Computed values

Within DFT-LDA, CsTlCu2Cl4 (I222) (remark: doubtful: it includes the strain energy of another functional's geometry) is found to have a ΔEf of -1.03 eV/atom.
Within DFT (PBEsol), Cd7S5Se2 (C2/m) is found to have a ΔEf of -0.53 eV/atom.
La12In3Al (P4/mmm) was studied in r2SCAN+SOC (remark: doubtful: it includes the strain energy of another functional's geometry), where its ΔEf equals -0.35 eV/atom.
Ir3NiSi2 (Fmmm) was studied in DFT (PBEsol), where its ΔEf equals -0.48 eV/atom.
TaMo2S2Se4 (P3m1) was studied in DFT-LDA (remark: doubtful: it includes the strain energy of another functional's geometry), where its ΔEf equals -0.88 eV/atom.
YO3 (Cmcm) was studied in MACE-MPA-0 (machine-learned potential), where its ΔEf equals -2.24 eV/atom.
Within N12, Cu2HgSiSeTe3 (Cm) is found to have a ΔEf of -0.13 eV/atom.
RbMgCrI6 (P312) was studied in PET-OMat-S (machine-learned potential), where its ΔEf equals -0.99 eV/atom.
PbHgZnSe3 (P3m1) was studied in DFT (r2SCAN), where its ΔEf equals -0.45 eV/atom.
Li7In (P-1) was studied in DFT (r2SCAN), where its ΔEf equals -0.16 eV/atom.
In2ZrCl6 (P-31m) was studied in rev-vdW-DF2, where its ΔEf equals -1.54 eV/atom.
GdCr2Ge2 (I4/mmm) was studied in DFT (PBEsol), where its ΔEf equals -0.39 eV/atom.
Nb2Sn (I4/mmm) was studied in PET-MAD-S 1.6 (machine-learned potential), where its ΔEf equals -0.13 eV/atom.
VCrRh10 (Imm2) was studied in DFT (PBEsol), where its ΔEf equals -0.16 eV/atom.
Within DFT (PBEsol), Rb3NaAu2Sb2 (Pm) is found to have a ΔEf of -0.43 eV/atom.
Within r2SCAN+SOC, CsGeN (P4/nmm) is found to have a ΔEf of 0.10 eV/atom.
Within SOGGA, Ni3B (I-42m) (remark: doubtful: it includes the strain energy of another functional's geometry) is found to have a ΔEf of -0.29 eV/atom. In the lab, Ni3B (orthorhombic, Pnma) shows a formation enthalpy of -88.9 kJ/mol (298 K).
Within rVV10, C7H5NO5 (P-1) is found to have a ΔEf of -0.48 eV/atom.
Pb2CdSnTe4 (Cmmm) was studied in DFT (r2SCAN), where its ΔEf equals -0.40 eV/atom.
Within DFT (PBEsol), Sr2Ni4Si3 (I-4m2) is found to have a ΔEf of -0.36 eV/atom.
PtCu5Al (R3m) was studied in PET-OMAD-S (machine-learned potential), where its ΔEf equals -0.06 eV/atom.
Within vdW-DF3-opt2, Cu5Cd2Al (I4/mmm) is found to have a ΔEf of -0.05 eV/atom.
Al2NbB4 (Immm) was studied in DFT-LDA, where its ΔEf equals -0.28 eV/atom.
Ta4Ru2NiAl9 (P4mm) was studied in DFT (r2SCAN), where its ΔEf equals -0.28 eV/atom.